Simulation summary

According to DFT (r2SCAN), V_Cd× (site 3 of 3) in cadmium mercury zinc telluride (Cd₃Hg₄ZnTe₈) [Pm, #6] (supercell size: 32 atoms, reference: pure elements) has an E_form of 2.35 eV.
According to hybrid DFT (HSE06), an ultrathin sheet of ScGeBiTe₄ [R3m, #160] (1-layer-thick film) has a calculated energy band gap of 1.28 eV.
According to PBEsol+DMFT, the Fe-Mn-Co compound Fe₆Mn₂Co [R3̄, #148] has a maximum PM-phase persistent d-shell moment of 1.887 Bohr magnetons and a largest instantaneous d-electron local moment of 2.655 Bohr magnetons.
At the BEEF-vdW level, silver tin antimonide (AgSn₅Sb₄) [I4/mmm, #139] shows a mean density of states in a window of roughly ±0.2 eV centred on EF of 0.554 states/eV per atom.